{"formula": "GeS", "sg": "R3m", "case": "sheet, 1 layer", "xc": "rev-vdW-DF2", "cleavage energy [J/m^2]": 0.43}
{"formula": "gamma-TiCu", "sg": "P4/nmm, #129", "xc": "DFT-PBE", "lattice parameter a [Å]": 3.125, "cell length c [Å]": 5.917, "ρ_calc [g/cm³]": 6.404, "mean nearest-neighbor separation [Å]": 2.605, "shortest interatomic distance [Å]": 2.568, "experiment": "a = 3.107, c = 5.919 Å (γ, B11); TiCu (amorphous): density 6.25 g/cm³"}
{"formula": "B1 N1", "sg": "P-6m2, #187", "xc": "DFT (LDA)", "E_form [eV/atom]": -1.55, "experiment": "B1 N1 (hexagonal, P63/mmc): formation enthalpy -59.97 kcal/mol, or -1.3 eV/atom (298 K, fluorine combustion calorimetry)"}
{"formula": "Pd1 Pt1 Si2 (100)", "sg": "Pmn21, #31", "case": "5.3 Å film", "xc": "DFT-PBEsol", "WF [eV]": 4.75}
{"formula": "rocksalt ZrN", "case": "neutral interstitial hydrogen (H(i)), 32-atom cell", "xc": "rev-vdW-DF2", "density of states N(E) averaged over approximately EF ± 0.4 eV [states/eV per atom]": 0.296}
{"formula": "AlCl3", "sg": "C2/m", "case": "sheet, 2 layers", "xc": "HSE06@PBE", "ionization potential [eV]": 8.83}
{"formula": "As2 S3", "sg": "P-1, #2", "case": "isolated sheet, 2 layers", "xc": "DFT (LDA)", "direction-averaged hole mass mh (harmonic mean) [m₀]": 0.921}
{"formula": "F1 I1 Pb1", "sg": "P4/nmm, #129", "case": "isolated sheet, 2 layers", "xc": "rev-vdW-DF2", "computed direct gap Eg,dir [eV]": 2.025}
{"formula": "Cd4 Hg1 S1 Se5 Zn1", "sg": "P1, #1", "xc": "PET-OMat-S+D3(BJ) (machine-learned potential)", "bulk modulus [GPa]": 52}
{"formula": "Ca1 Li4 Mg1 Si2 (11-20)", "sg": "R3m, #160", "case": "9.0 Å film", "xc": "DFT-PBEsol", "computed direct gap Eg,dir [eV]": 0.249}
{"formula": "In3GaSe3S", "sg": "P3m1", "xc": "HSE06@PBE", "computed largest Eg near the Fermi energy [eV]": 0.929, "computed gap between the highest occupied and lowest unoccupied levels [eV]": 0.929}
{"formula": "Al3 As2 Sb1", "sg": "Imm2, #44", "xc": "DFT-PBEsol", "lowest zone-center optical phonon frequency (negative if imaginary) [cm⁻¹]": 71.34}
{"formula": "Mg2GaVP4", "sg": "I-4", "case": "neutral Ga-on-V antisite, 32-atom cell, from the pure elements", "xc": "MACE-MPA-0 (machine-learned potential)", "ΔEf [eV]": -0.09}
{"formula": "H4 V1 Zr1", "sg": "R-3m, #166", "xc": "LAK", "density of states N(E) averaged over approximately EF ± 0.4 eV [states/eV per atom]": 0.313, "spin polarization ratio near the Fermi energy [%]": 21.60}
{"formula": "10H-PbI2", "case": "isolated sheet, 3 layers", "xc": "HSE06@PBE", "EA [eV]": 3.69}
{"formula": "Hf1 O2 (100)", "sg": "Pca21, #29", "case": "10.4 Å film", "xc": "DFT-PBEsol", "ionization potential [eV]": 7.18}
{"formula": "As1 Ga1 In1 N1", "sg": "R3m, #160", "xc": "PET-OMat-S (machine-learned potential)", "lowest zone-center optical phonon frequency (negative if imaginary) [cm⁻¹]": 72.09}
{"formula": "Ge1 Ni1 Pt1 Si1 (100)", "sg": "Pmn21, #31", "case": "3.5 Å film", "xc": "MACE-MPA-0 (machine-learned potential)", "surface energy [J/m^2]": 1.08}
{"formula": "Hf3 O8 Ti1", "sg": "Immm, #71", "xc": "DFT (LDA)", "remark": "doubtful: it includes the strain energy of another functional's geometry", "enthalpy of mixing ΔH_mix from the P42/mnm end members TiO2 and HfO2 [meV/atom]": 19.72}
{"formula": "Cu", "sg": "Fm-3m", "case": "(110) surface, 14.2 Å film", "xc": "DFT-PBEsol", "remark": "doubtful: it includes the strain energy of another functional's geometry", "surface energy [J/m^2]": 1.84, "experiment": "Cu (Fm-3m): mean surface energy 1.65 J/m² (solid-vapour)"}
{"formula": "O2 Si1 (110)", "sg": "I-4, #82", "case": "6.3 Å film", "xc": "PBE0@PBE", "EA [eV]": 3.90, "experiment": "O2 Si1 (phase not stated): electron affinity 0.9 eV"}
{"formula": "Mo1 Si6 W2 (001)", "sg": "C222, #21", "case": "19.8 Å film", "xc": "DFT (r2SCAN)", "remark": "doubtful: it includes the strain energy of another functional's geometry", "surface energy [J/m^2]": 2.13}
{"formula": "w-AlN (10-10)", "case": "8.1 Å film", "xc": "DFT (r2SCAN)", "ionization potential [eV]": 5.79, "experiment": "AlN (P63mc): ionisation energy 9.5 eV (air-exposed epitaxial film, unchanged after sputter and anneal, synchrotron ARUPS)"}
{"formula": "face-centered cubic Ti (110)", "case": "17.2 Å film", "xc": "DFT-PBE", "density of states N(E) averaged over approximately EF ± 0.2 eV [states/eV per atom]": 1.605}